Q: What does HSE06@PBE give for hexagonal CdSe (+3% axial strain along [0001] at fixed cross-section)?
A: The theoretical smallest direct gap is 1.304 eV.
Experiment gives unstrained CdSe (P63mc) a band gap of 1.7 eV (300 K).